{"formula": "intermetallic TaCo2Al", "sg": "P4/mmm", "xc": "DFT (PBEsol)", "remark": "without LO-TO splitting", "top optical phonon [cm-1]": 349}
{"formula": "CCdS3", "sg": "R-3c", "xc": "r2SCAN meta-GGA", "mean electron mass [m_e]": 0.53}